SrCaZr2O6 (I-42m); MACE-MPA-0 (machine-learned potential) (remark: without LO-TO splitting); highest optical phonon frequency at Γ: 772 cm^-1
cubic Ne (Im3̄m); WC (remark: doubtful); orientationally averaged effective hole mass (harmonic average): 5.728 m₀
trigonal RuCoNi₂Al₆ (P3m1); r2SCAN; volume per atom: 14.0 A^3/atom
trigonal ordered Sr₀.₅Ca₀.₅AuSn (P3̄m1); PBEsol; electronic DOS in a window of about ±0.2 eV centered on the Fermi energy: 0.323 states/eV per atom